Calculated properties

crystal & case & method & remark & axial hyperfine parameter b of copper-63 (A∥ = a_iso + 2b) [MHz] \\
\hline
ZnO & tin–copper defect pair (Sn_{Zn}–Cu_{Zn}), charge +2, spin 1/2, about C1 symmetry, nucleus: Cu with 4 O at 1.89 to 2.30 Å, part of the defect and with the most spin & r2SCAN on HSE06 geometries & transition-metal guests' couplings missed their lab check; the orbital term is left out, and may be large & -238 \\